Within revTPSS, Sn4Se4S (Cm) (remark: doubtful: it includes the strain energy of another functional's geometry) is found to have a mixing enthalpy with respect to I4/m Sn4S5 and I4/m Sn4Se5 of 2.677 meV per atom.